Calculated properties

According to r2SCANh, Sn3Ge3Se5Te (space group P3m1) has a calculated widest gap near the Fermi level of 0.547 eV and a calculated gap between filled and empty levels of 0.547 eV.